DFT results

According to HSE, the V_Mo defect in W₂MoSe₂S₄ (space group P6̄m2) has a transition level above valence band (0/-1) of 0.93 eV and a transition level below conduction band (0/-1) of 0.55 eV.